Calculated properties

beta-PbF2, temperature: 300, carriers: electrons, doping: 19; r2SCAN; AMSET input longitudinal modulus: 110 GPa